Calculated properties

DFT (PBEsol) predicts that AgInSe2 (P3m1) has a lowest zone-center optical phonon frequency (negative if imaginary) of 26.44 cm-1. DFT (PBE) gives ordered In₀.₅Ga₀.₅As (R3̄m) (at the lattice parameters of InGaP₂) a density of electronic states g(E) within roughly 0.2 eV on either side of the Fermi level of 0.501 states/eV per atom and an average vF of 8.108 10⁵ m/s. MACE-MPA-0 (machine-learned potential) gives CaHf₂O₆Pb (Amm2) a V/N of 13.9 Å³/atom. GFN1-xTB (tight binding) predicts that Ir₇Pt (Cmmm) (-2.4% isotropic strain within the (010) plane) has an energy relative to the unstrained structure of 17.95 meV per atom and a mean biaxial stress (tension positive) of -8.489 GPa. DFT (PBE) predicts that Ge₅Si (P3m1) (at a pressure of 1.5 GPa) has a V/N of 22.9 Å³/atom. DFT (PBE) predicts that ScVZn₂ (P4/mmm) has a density of electronic states g(E) within roughly 0.2 eV on either side of the Fermi level of 0.809 states/eV per atom, an average vF of 2.083 10⁵ m/s, a spin polarization near the Fermi level of -17.10 % and a largest on-site spin moment of 1.327 Bohr magnetons. DFT (PBE) gives AuLi₇O₄ (R3̄m) (at a pressure of 4 GPa) a lattice parameter along the a axis of 5.936 angstrom, a lattice parameter c of 14.19 angstrom, a crystallographic density Dx of 3.561 g cm⁻³, an average nearest-neighbor distance of 1.791 angstrom, a minimum first-shell coordination distance d_min of Au of 2.024 angstrom and a distance from gold to the furthest atom in its first coordination sphere of 2.024 angstrom. PW91 gives a sheet of MoSe2 an ionization potential (IP) of 5.31 eV.